formula  space group  case  method  calculated bandgap energy [eV]
TaNi2Al5  I4/mmm  -  DFT-HSE06  0.0
InBi3S6  R3m, no. 160  under 0.5 GPa pressure  rMS-RPBEl  1.0
AuTlSe  P4/nmm, no. 129  -  TPSS  0.0
AuAgCo4Zr6  I4/mmm, no. 139  +1% strain applied along the [001] axis  DFT-r2SCAN  0.0